When gaseous WOCl4(NHMe2) (name: tetrachloro(dimethylamine)oxotungsten) is calculated with ωB97M-V//ωB97X-D3(BJ), the W 5d component of the MO hosting the attached electron after geometry relaxation of the anion is 68 %, the Cl 3p component of the MO hosting the attached electron after geometry relaxation of the anion is 28 % and the RMS radius of the excess-electron orbital in the relaxed anion is 1.7 angstrom.

When gaseous W(OH)4 (name: tetrahydroxotungsten) is calculated with ωB97M-V//ωB97X-D3(BJ), the W 5d component of the MO hosting the attached electron after geometry relaxation of the anion is 76 %, the O 2p component of the MO hosting the attached electron after geometry relaxation of the anion is 10 %, the H 1s component of the MO hosting the attached electron after geometry relaxation of the anion is 7 %, the portion of the geometry-optimised anion's extra-electron orbital falling outside the shells occupied in the free atoms is 5 % and the RMS radius of the excess-electron orbital in the relaxed anion is 1.4 angstrom.

We ran ωB97M-V//ωB97X-D3(BJ) on gaseous WCl2Br3 (name: tribromodichlorotungsten) and found that its W 5d component of the MO hosting the attached electron after geometry relaxation of the anion is 66 %, its Br 4p component of the MO hosting the attached electron after geometry relaxation of the anion is 19 %, its Cl 3p component of the MO hosting the attached electron after geometry relaxation of the anion is 11 % and its RMS radius of the excess-electron orbital in the relaxed anion is 1.8 angstrom.

When gaseous WPhF5 (name: pentafluoro(phenyl)tungsten) is calculated with ωB97M-V//ωB97X-D3(BJ), the W 5d component of the MO hosting the attached electron after geometry relaxation of the anion is 70 %, the F 2p component of the MO hosting the attached electron after geometry relaxation of the anion is 22 %, the portion of the geometry-optimised anion's extra-electron orbital falling outside the shells occupied in the free atoms is 5 % and the RMS radius of the excess-electron orbital in the relaxed anion is 1.4 angstrom.